[GGA-PBEsol] CoAg2Cu2 (I4/mmm), (001) surface, 9.0 Å film: surface energy = 1.11 J/m2
[PET-OMat-S (machine-learned potential)] W₄Mo₃ (C2/m), neutral tungsten monovacancy (site 2 of 2), molybdenum-rich, 28 atoms/cell: ΔEf = 3.24 eV
[r²SCAN] ordered Mg₀.₅Zn₁.₅SnO₄ (Imm2), neutral oxygen monovacancy (next to 1 Sn and 3 Zn), cell size N_atoms = 28: mean outward NN displacement Δr around the defect = 0.011 angstrom, maximum change in position of a host atom = 0.295 angstrom
[HSE] LaScTl2Se4 (P2/m), neutral Sc vacancy, 32-atom cell: theoretical largest spacing between adjacent energy levels near the Fermi level = 1.247 eV, theoretical electronic gap between occupied and empty levels = 0.000 eV
[GGA-PBEsol] L12-ordered CoPt₃, (111) face, t_film = 6.6 Å: magnetization M = 0.77 Bohr magnetons per atom
[r²SCAN] Sc₄ZrZn (P4/mmm), substitutional silver on the zinc site, site fraction 1/4: density of states within about 0.4 eV of the Fermi energy = 1.251 states/eV per atom
[r2SCAN+SOC] Sn2Si6C7Ge (Cm), As substituting for C (site 2 of 7), 1 in 14 (remark: doubtful: it includes the strain energy of another functional's geometry): ΔE_sub = 3.09 eV
[r²SCAN] ordered SrAl₀.₂₅In₀.₇₅ (Pm): volumetric mass density = 4.139 g/cm3, ⟨dNN⟩ = 3.103 angstrom, unit cell dimension a = 7.360 angstrom, unit-cell parameter b = 4.962 angstrom, cell parameter along the c axis = 8.619 angstrom, lattice parameter β (conventional cell) = 113.0 degrees
[r²SCAN] ordered Ga₀.₇₅Al₁.₂₅NP (Pm), substitutional mercury on the gallium site (next to 3 N and 1 P), site fraction 1/6: unit cell dimension a = 6.360 angstrom, unit-cell parameter b = 3.439 angstrom, cell parameter along the c axis = 11.42 angstrom, ⟨dNN⟩ (dopant site, 4-fold coordination) = 2.420 angstrom, relative change in volume per atom = 2.612 %
[rMS-RPBEl] ordered Sn₀.₇₅Ge₀.₂₅Se (P2/c), (010) face, t_film = 16.6 Å (remark: doubtful: it includes the strain energy of another functional's geometry): surface energy = 0.11 J/m2
[r²SCAN] ScZr₈ (I4/mmm), (001) face, t_film = 4.4 Å: vacuum work function = 3.81 eV
[r²SCAN] Ca₂In₈Sn (Cmmm), substitutional lead on the indium site (site 3 of 3), site fraction 1/24: ΔE_sub = 0.11 eV
[HSE] ScTiPd2 (P4/mmm), (110) surface, 6.7 Å film: density of states within about 0.2 eV of the Fermi energy = 0.510 states/eV per atom
[PET-OMAD-S (machine-learned potential)] BiSb2Te4 (R-3m), neutral Te vacancy (6-fold site), 28-atom cell, from the pure elements (remark: doubtful: it includes the strain energy of another functional's geometry): ΔEf = 0.63 eV
[r²SCAN] Ti₃ZnO (Cmcm), neutral titanium monovacancy (site 1 of 2), vs. pure elements, 30 atoms/cell: ΔEf = 2.39 eV
[HSE] ilmenite CdSnO₃, neutral tin antisite on the cadmium site, vs. pure elements, 40 atoms/cell (remark: doubtful: it includes the strain energy of another functional's geometry): ΔEf = 1.08 eV
[LDA] In3GaTeSe3 (Pm): theoretical VBM–CBM gap = 0.26 eV
[GGA-PBEsol] Sr₂HfBiO₆ (P2₁/c), (010) face, t_film = 8.9 Å: surface energy = 0.89 J/m2
[GGA-PBEsol] Mg₂Ga (R32), (10-10) face, t_film = 6.2 Å: ⟨dNN⟩ = 2.837 angstrom, film thickness (nucleus to nucleus) = 4.760 angstrom, shortest nearest-neighbor distance = 2.756 angstrom
[HISS] Sc5Se4 (I4/m): density of states within about 0.4 eV of the Fermi energy = 0.643 states/eV per atom
[LDA] Ag₄Al₅ (I4/mmm), (100) face, t_film = 17.1 Å: vacuum work function = 4.36 eV
[r²SCAN] PtPdSi₂ (Pmc2₁): unit cell dimension a = 3.543 angstrom, unit-cell parameter b = 6.047 angstrom, cell parameter along the c axis = 5.584 angstrom, volumetric mass density = 9.931 g/cm3, ⟨dNN⟩ = 2.428 angstrom, shortest nearest-neighbor distance = 2.408 angstrom
[GGA-PBEsol] FeCo₄Ga₅ (P4/mmm), (110) face, t_film = 8.0 Å: density of states within about 0.2 eV of the Fermi energy = 0.693 states/eV per atom, near-EF spin polarization = -12.19 %, max. atomic spin moment ms = 2.313 μ_B
[GGA-PBEsol] SrMg4Ge3 (P4/mmm), neutral Mg vacancy, 32-atom cell: density of states within about 0.4 eV of the Fermi energy = 0.233 states/eV per atom
[GGA-PBEsol] In₂GaP₂Sb (Imm2): ΔEf = -0.19 eV atom⁻¹
[r²SCAN] SrRu₂O₆ (P-31m), substitutional osmium on the ruthenium site, site fraction 1/6: total spin moment per cell = 0.000 μ_B
[rev-vdW-DF2] Pd₅In₂Ge (Pbam), (100) face, t_film = 8.4 Å: density of states within about 0.2 eV of the Fermi energy = 0.387 states/eV per atom
[r2SCAN+rVV10+SOC] IrBiSb (P-1), neutral antimony antisite on the bismuth site, vs. pure elements, 36 atoms/cell (remark: doubtful: it includes the strain energy of another functional's geometry): ΔEf = -0.56 eV
[AM05] rock-salt CoO: density of states within about 0.4 eV of the Fermi energy = 1.496 states/eV per atom, near-EF spin polarization = -73.15 %, max. atomic spin moment ms = 2.419 μ_B [experiment: ordered moment = 3.8 μB (NaCl type, for Co, extrapolated to 0 K)]
[HSE] BeZnSe2 (Pmn21): theoretical direct band gap = 3.344 eV
[GGA-PBEsol] Ga4AlAs5 (I-4), (100) surface, 4.5 Å film (remark: doubtful): vacuum work function = 4.67 eV
[r²SCAN] RuNi2Cu (P-6m2), (11-20) surface, 3.8 Å film: magnetization M = 0.63 Bohr magnetons per atom